Simulation summary

formula, case, theory, remark, result
α-aluminum oxide, "technetium on the aluminum site, net spin 1 μB at charge -1 and 0 μB at charge -2", HSE, a lower electronic state was found; such energies were too low in their lab check, vertical emission energy for radiative electron capture at charge state -1 0.08 eV; vertical photoionisation energy for electron release from charge state -2 2.55 eV; vertical emission energy for radiative hole capture at charge state -2 5.57 eV; Franck-Condon photoionization energy for hole release from charge -1 8.03 eV
hexagonal lanthana, "pair made of yttrium on the lanthanum site and yttrium on the lanthanum site, charge 0, atom: O with 2 Y at 2.24 to 2.33 Å and 2 La at 2.35 Å, 2.2 Å from the defect", r²SCAN, -, ground-state partial charge on oxygen from Bader analysis -1.39 e; Δq_Bader(O) relative to the pristine bulk -0.03 e